Calculated properties

crystal  system  method  remark  result
interstitially incorporated H close to where the SiO₂ film meets the Si(001) substrate in model 2  distance to interface 1 = 3.9 Å, in a-SiO₂, CN(H) = 1 at q = +1, CN(H) = 1 at q = -1  HSE06  one site in one model; its rebonding leaves an atom further out short of a bond; the defect moves or rebonds away from this site; this method missed its lab check  defect level (0/-1) above EV of a-SiO₂ 4.67 eV; energy from the 0/-1 transition level up to the amorphous SiO₂ CBM 2.81 eV
O vacancy near the interface of a SiO₂ layer on the polar faces of GaN  3.0 Å into the amorphous SiO2 from interface 1, the Ga face, (0001), of GaN against SiO2, total charge 0, reaction: among the atoms of Si-Si + HF, a step that breaks Ga-F, Si-Si and O-H and forms Ga-H, Si-F and Si-F  r2SCAN  one path at one site in one model; a more direct path may be much lower; more than one step, with one saddle converged; not checked against measurements  ΔETS vs. neutral site + HF(g) 0.12 eV
a single Sb adatom on Ni(111)  -  RPBE  -  d_min(adatom–Ni) at the saddle point of the lowest-energy hopping path 2.44 Å; adatom height at the transition state of the easiest hop, relative to the clean surface's outermost atom 1.99 Å; Bader charge at the saddle point of the lowest-barrier hop 0.22 e; absolute Hirshfeld spin moment of the adatom at the saddle point of the easiest hop 0.01 μ_B
N* on clean Ru(101̄0)  adsorbate surface density 1.09 × 10¹⁸ m⁻²  r²SCAN+rVV10  -  adsorbate charge state from Bader charge analysis (net charge, electron gain negative) -0.89 e; ΔΦ_ads 0.15 eV; absolute Hirshfeld spin moment of the adsorbate 0.00 μ_B